Calculated properties

With DFT-PBEsol, we obtain for B2 RhAl in Pm-3m a bulk modulus of 213 GPa.
Calculations on rubidium tin iodide in Pm-3m, no. 221 with PBE+SOC yield a bulk modulus of 15 GPa.
With DFT-PBEsol, we obtain for CaO3W in Pm-3m, no. 221 a bulk modulus of 215 GPa.
Calculations on Zr3TiN4 in Pm-3m with DFT (r2SCAN) yield a bulk modulus of 267 GPa.